Calculated properties

Within r2SCAN+rVV10, ordered Cd₀.₅Zn₀.₅Te in P3m1 is found to have an average DOS within approximately ±0.2 eV of the Fermi level of 0.054 states/eV per atom.

K₂SCl₆ in Fm3̄m was studied in PBEsol (remark: without LO-TO splitting), where its ω_max(Γ) equals 357 cm-1.

Within TASK, InLiNa₂Br₄Cl₂ in P1 is found to have an electron effective mass of 1.85 m_0.

Within HSE06, ZnCu₃Sc₂Mg₂ in P4̄m2 is found to have an average DOS within approximately ±0.2 eV of the Fermi level of 0.539 states/eV per atom.

Within PBEsol, ZnCuAu in P3m1 is found to have a θD from the mean sound velocity of 245.6 K.

Within HSE06, BaMoBiO6 in P312 (on the lattice of BaMoSbO6) is found to have an average DOS within approximately ±0.2 eV of the Fermi level of 0.226 states/eV per atom.

AlTaMg₂B₈ in P6/mmm was studied in PBEsol, where its K0 equals 191 GPa.

Within WC, NbAlBa₂O₆ in Fm3̄m (uniaxial strain ε = +2% along [111]) is found to have a theoretical E_gap of 2.97 eV.

NiIr7 in Fm-3m was studied in PBEsol, where its K0 equals 362 GPa.

Within r2SCAN, YCuGa5 in P4/mmm is found to have a lowest optical-branch frequency at the BZ center (negative for an imaginary mode) of 61.72 cm-1.

Within r2SCAN, GaMoHf in Imma is found to have a mass per unit volume of 11.05 g/cc, an average nearest-neighbor distance ⟨dNN⟩ of 2.770 Å, a cell parameter a of 5.242 Å, a lattice parameter b of 5.269 Å, a lattice constant c of 7.490 Å and a mean distance between the molybdenum site and the 6 closest atoms of 2.632 Å.

wurtzite AlN in P63mc was studied in PBEsol, where its total (electronic + ionic) dielectric constant equals 8.6. As measured, it has a static permittivity of 9 (approximate).

Within HISS, NbScSr₂O₆ in C2/m is found to have a theoretical E_gap of 5.27 eV.

MoTiN in P4/nmm was studied in AM05, where its average DOS within approximately ±0.2 eV of the Fermi level equals 0.616 states/eV per atom.

In₃AsSb₂ in P3̄m1 was studied in r2SCAN, where its cell parameter a equals 4.161 Å, its lattice constant c equals 10.60 Å, its mass per unit volume equals 6.928 g/cc and its average nearest-neighbor distance ⟨dNN⟩ equals 2.938 Å.

IrLiTe₂ in P3̄m1 was studied in WC (remark: doubtful: the gap is so narrow that the bands may be crossed or inverted), where its theoretical smallest valence-to-conduction band gap at the same k-point equals 0.405 eV.

CsTlIn2Cl4 in P2/m was studied in BLYP, where its formation enthalpy equals -1.31 eV per atom.

Within SCAN, Hf₂N in P3̄m1 (remark: doubtful: it includes the strain energy of another functional's geometry) is found to have a formation enthalpy of -1.39 eV per atom.

rhombohedral AlBiO₃ in R3c (+6.75% [11̄00]/[112̄0] shear strain) was studied in HSE06, where its theoretical E_gap equals 3.79 eV.

WZr₃Ti₂C₃ in P3m1 was studied in HSE06, where its average DOS within approximately ±0.2 eV of the Fermi level equals 0.403 states/eV per atom.

Zn₂Cd₃S₄Te in Imm2 was studied in Stillinger-Weber (force field), where its K0 equals 72 GPa.

Within r2SCAN, CdCu₂GeTe₂Se₂ in Fmm2 is found to have a V/N of 25.8 Å³ per atom.

Within BLYP, ordered Ge₀.₇₅Si₀.₂₅ in Pmma is found to have a formation enthalpy of 0.03 eV per atom.

Hf2Ir in I4/mcm was studied in revTPSS (remark: doubtful: it includes the strain energy of another functional's geometry), where its formation enthalpy equals -0.67 eV per atom.

Within r2SCAN+rVV10, Mo₂WSe₂Te₄ in P3m1 is found to have a cell parameter a of 3.451 Å, a lattice constant c of 21.49 Å, a mass per unit volume of 7.822 g/cc, an average nearest-neighbor distance ⟨dNN⟩ of 2.658 Å, a shortest Te–X distance (X in the first shell) of 2.704 Å and a maximum first-shell Te–neighbour separation r_max of 2.705 Å.

NbLi₃Te₄ in P4̄3m was studied in r2SCAN, where its electron effective mass equals 1.35 m_0.

Sn₂Co in I4/mcm (uniaxial strain ε = +1.5% along [110]) was studied in r2SCAN (remark: without LO-TO splitting), where its ω_max(Γ) equals 224 cm-1.

ordered Mg₀.₅Cd₀.₅Se in P4̄m2 (+1.5% (100) biaxial strain) was studied in r2SCAN+D4, where its theoretical smallest valence-to-conduction band gap at the same k-point equals 1.786 eV.

NaCsSe in P6̄m2 was studied in WC, where its directionally averaged hole effective mass (harmonic mean) equals 0.689 m_0.

Within PBEsol, Mg₂Na₂SbP in P4/nmm ((2+2) SL) is found to have a stiffness matrix element C33 of 61.43 GPa, a stiffness matrix element C44 of 14.98 GPa, a νH of 0.261, a longitudinal wave velocity of the polycrystalline aggregate of 4.557 km s⁻¹, a transverse elastic wave velocity in the polycrystal of 2.591 km s⁻¹ and a θD from the mean sound velocity of 297.2 K.

Within PBEsol, YRbSeTe in R3m is found to have a total (electronic + ionic) dielectric constant of 13.0.

Within PBEsol, Ca2OsO6 in P-3 is found to have a formation enthalpy of -1.96 eV per atom.